DFT results

According to r²SCAN+rVV10, PuAgTlCl5 in C2/c has a V/N of 28.9 Å3/atom. At the r2SCAN level, ErCsP4O12 in P21/c (remark: 4f levels left out) shows a slope of E_g versus pressure of 73.5 meV/GPa, a calculated V(dE_g/dV) of -4.82 eV, a calculated rate of change of the minimum vertical gap with the natural logarithm of volume of -4.87 eV and a bulk modulus of 65.5 GPa. At the r2SCAN level, Ga2IrLa in P21/m shows a V/N of 20.3 Å3/atom. According to r2SCAN, ZnCa2AsP in Cmc21 has a G-modulus of 36.4 GPa, a Young's modulus E of 89.9 GPa, a Poisson's coefficient ν of 0.23, a crystallographic density D_x of 3.65 g/cm³, a bulk modulus of 55.0 GPa and an A_U of 0.34. According to r2SCAN, VY2B6 in P6/mmm has a minimum B–B interatomic distance of 1.75 Å, a nearest-neighbour bond length d(V–B) of 2.52 Å and a nearest-neighbour bond length d(Y–B) of 2.62 Å. At the r2SCAN level, FeCuZn2 in P4/mmm shows a V/N of 12.5 Å3/atom. At the r2SCAN level, Mg2Pd6B in Fm-3m shows a mean Bader basin volume V_Bader of Mg of 5.7 Å³, a mean Bader basin volume V_Bader of Pd of 18.9 Å³ and a mean Bader basin volume V_Bader of B of 5.7 Å³. At the r²SCAN+rVV10 shifted to the HSE06 gap level, Pb3K5As3 in Pnma shows a refractive index extrapolated to infinite wavelength of 3.12, an electronic part of the relative permittivity (ε_el) of 9.76, an optical constant n at 589 nm of 3.41, a static electronic birefringence of 0.802, a Δn at 589 nm of 1.084 and a direct absorption edge (α = 1 μm⁻¹) of 1.34 eV.